Simulation summary

Nb2Pd (space group I4/mcm), (101) surface, 7.9 Å film
functional: PBEsol
theoretical band gap: 0.00 eV

Pt3Ti5 (space group Cmmm), palladium-on-platinum substitution (next to 4 Pt and 8 Ti), sublattice concentration 1/12
functional: MACE-MPA-0 (machine-learned potential)
substitution energy: 0.77 eV

ScY2N3 (space group P-3m1)
functional: LDA
remark: doubtful: it includes the strain energy of another functional's geometry
formation energy: -2.12 eV per atom

Co3MnHf2 (space group R-3m), ruthenium-on-cobalt substitution, sublattice concentration 1/12
functional: HSE06
remark: doubtful: it includes the strain energy of another functional's geometry
substitution energy: -0.79 eV

Nb2TiZr2N5 (space group I4mm), (110) facet, 4.4 Å slab
functional: r²SCAN
work function: 2.79 eV

Ga6Ta10C (space group P-31m), neutral tantalum vacancy (site 2 of 3), relative to the pure elements, supercell of 34 atoms
functional: HSE06
remark: doubtful: it includes the strain energy of another functional's geometry
formation energy: 1.86 eV

PtScY (space group P-62m)
functional: PBEsol
lowest optical phonon at the zone centre (negative if imaginary): 54.55 cm⁻¹

RbAcIn2Br6 (space group R3), Hg substituting for In (site 1 of 2), 1 in 6
functional: HSE06
theoretical widest gap near the Fermi level: 2.715 eV
theoretical gap between filled and empty levels: 0.885 eV
net spin moment of the cell: 1 μB
largest spin moment on one atom: 0.413 μB

LuH2Br, two-dimensional (2D) nanosheet
functional: r2SCAN+rVV10
electron affinity: 3.03 eV

TiCu9In2 (space group C2/m), neutral In vacancy, 36-atom cell
functional: r²SCAN
density of states within about 0.4 eV of the Fermi level: 0.501 states/eV per atom

CaSrS2 (space group I41/amd)
functional: PBEsol
elastic Debye temperature: 385.6 K

CoNiCu2 (space group R-3m)
functional: MACE-MPA-0 (machine-learned potential)
remark: without LO-TO splitting
highest zone-center phonon: 252 cm⁻¹

TiRuRhZn (space group F-43m)
functional: r²SCAN
volume: 13.8 Å³ per atom

HgAg2SI2 (space group Cmc21), (100) facet, 6.8 Å slab
functional: r2SCAN+rVV10
surface energy: 0.26 J/m²

PtYbGe (space group Pnma), (001) facet, 3.7 Å slab
functional: SevenNet-0 (machine-learned potential)
surface energy: 1.01 J/m²

Al2RhRu2Nb (space group P4mm)
functional: PBEsol
bulk modulus: 221 GPa